Calculated properties

* amorphous In-Ga-Zn-O (In:Ga:Zn = 2:1:3), Zn atom (bonded to 4 O at 1.93 to 2.01 Å), sample 7, generated by quenching, no defect introduced: LAK on r2SCAN geometries (remark: such values missed their lab check; a learned potential made the glass) quadrupole coupling C_Q of ⁶⁷Zn -17.1 MHz
* amorphous oxide of Ga and Zn in the atomic ratio 1:2, Zn atom (bonded to 4 O; 3.77 Å from the defect) at interstitial H (charge +1; as a hydroxyl; nearest metals Ga at 2.5 Å, Zn at 2.5 Å, Zn at 2.8 Å, Ga at 3.0 Å and Zn at 3.3 Å): LAK on r2SCAN geometries (remark: such values missed their lab check; a learned potential made the glass; includes a lasting rearrangement of the glass) quadrupole coupling C_Q of ⁶⁷Zn 28.9 MHz